{"compound": "Nd4Ni3O8", "space_group": "#139", "method": "r2SCAN+U shifted to the HSE06 gap", "ordinary refractive index at 589 nm": 2.66, "c-axis refractive index at 589 nm": 0.05}
{"compound": "La2Ru2Ga", "space_group": "#15", "method": "r2SCAN", "main component V_zz of the EFG tensor at La [×10²¹ V/m²]": 15.5, "η_Q(La)": 0.97, "size of the La NMR quadrupolar coupling C_Q [MHz]": 77.2, "highest La NQR frequency [MHz]": 14.9, "main component V_zz of the EFG tensor at Ru [×10²¹ V/m²]": -12.0, "η_Q(Ru)": 0.76}
{"compound": "Y2Zn5Ga3", "space_group": "#115", "method": "r2SCAN", "number of electrons in occupied 4d states per Y atom": 2.5, "yttrium 4d band centre (filled states only, Fermi level at zero) [eV]": -2.15, "number of electrons in occupied 3d states per Zn atom": 9.9, "zinc 3d band centre (filled states only, Fermi level at zero) [eV]": -7.54, "number of electrons in occupied 4s states per Ga atom": 1.1, "gallium 4s band centre (filled states only, Fermi level at zero) [eV]": -7.11}
{"compound": "YScRh", "space_group": "P-62m", "method": "r2SCAN", "Bader partial charge averaged over Y sites [e]": 1.50, "Bader partial charge averaged over Sc sites [e]": 1.31, "Bader partial charge averaged over Rh sites [e]": -2.81}